Calculated properties

compound, space group, case, functional, remark, ZPL for capture of a valence-band hole (initial charge state +1) [eV], relaxation energy for hole capture in charge state +1 [eV], 300 K emission peak width (FWHM) for capture of a VBM hole by the +1 charge state [eV]
tetragonal InAlP2, P-4m2, manganese interstitial, r2SCAN with HSE06 band edges, a lower state may be missing, 1.42, 0.13, 0.20